Computed values

MACE-MPA-0 (machine-learned potential) run on wolframite-type InVO4 (P2/c), +3% biaxial strain in the (001) plane, other dimensions held finished: energy relative to the unstrained cell = 19.47 meV/atom, mean in-plane stress, positive in tension = 8.210 GPa
PET-OMat-S (machine-learned potential) run on AlGaScN3 (I4mm, #107), -1.6% uniaxial strain along [001] finished: energy relative to the unstrained cell = 2.060 meV/atom, uniaxial stress, positive in tension = -4.251 GPa
DFT-LDA run on zinc-blende ZnSe (F-43m), +3% uniaxial strain along [001], other dimensions held finished: energy relative to the unstrained cell = 5.660 meV/atom, uniaxial stress, positive in tension = 2.789 GPa
GGA-PBEsol run on TiNaKF6 (P312, #149), +3% biaxial strain in the (10-10) plane finished: energy relative to the unstrained cell = 3.033 meV/atom, mean in-plane stress, positive in tension = 0.944 GPa
r2SCAN meta-GGA run on InK2CsCl6 (R3, #146), +2% biaxial strain in the (0001) plane finished: energy relative to the unstrained cell = 1.969 meV/atom, mean in-plane stress, positive in tension = 0.451 GPa
vdW-DF-cx run on As2SSe2 (R-3m, #166), -3% biaxial strain in the (0001) plane finished: energy relative to the unstrained cell = 16.39 meV/atom, mean in-plane stress, positive in tension = -4.225 GPa
PET-OMat-S (machine-learned potential) run on AlSc3N4 (Cmmm, #65), -0.5% biaxial strain in the (001) plane finished: energy relative to the unstrained cell = 0.794 meV/atom, mean in-plane stress, positive in tension = -2.342 GPa
r2SCAN meta-GGA run on CuAu-I AlGaAs2, -0.75% biaxial strain in the (100) plane finished: energy relative to the unstrained cell = 1.397 meV/atom, mean in-plane stress, positive in tension = -1.248 GPa
GGA-PBEsol run on Ga2BP3 (P3m1, #156), -2.25% biaxial strain in the (0001) plane finished: energy relative to the unstrained cell = 12.46 meV/atom, mean in-plane stress, positive in tension = -5.312 GPa
CHGNet 0.3.0 (machine-learned potential) run on AlIn2N3 (P-3m1, #164), -2.4% biaxial strain in the (0001) plane, other dimensions held finished: energy relative to the unstrained cell = 19.62 meV/atom, mean in-plane stress, positive in tension = -12.40 GPa
SevenNet-0+D3(BJ) (machine-learned potential) run on Sn4SiGe3 (Cm, #8), -0.5% uniaxial strain along [001] finished: energy relative to the unstrained cell = 0.077 meV/atom, uniaxial stress, positive in tension = -0.176 GPa
r2SCAN+D3(BJ) run on BaYF5 (P4/mmm), -0.75% biaxial strain in the (001) plane finished: energy relative to the unstrained cell = 1.023 meV/atom, mean in-plane stress, positive in tension = -1.582 GPa
HSE06 hybrid DFT run on Mn3Co4Ge (I4/mmm), +1.6% biaxial strain in the (100) plane, other dimensions held (remark: doubtful) finished: energy relative to the unstrained cell = 3.926 meV/atom, mean in-plane stress, positive in tension = 2.633 GPa
PET-OMAD-S+D3(BJ) (machine-learned potential) run on InSbSSe2 (P3m1, #156), +4.5% shear strain between [11-20] and [1-100] finished: energy relative to the unstrained cell = 4.308 meV/atom, shear stress = 1.257 GPa
CHGNet 0.3.0+D3(BJ) (machine-learned potential) run on ilmenite-type magnesium metagermanate (R-3, #148), -3% uniaxial strain along [0001] finished: energy relative to the unstrained cell = 4.730 meV/atom, uniaxial stress, positive in tension = -5.299 GPa
r2SCAN meta-GGA run on Bi2Ti4O11 (C2/m), -1% biaxial strain in the (001) plane finished: energy relative to the unstrained cell = 2.179 meV/atom, mean in-plane stress, positive in tension = -2.880 GPa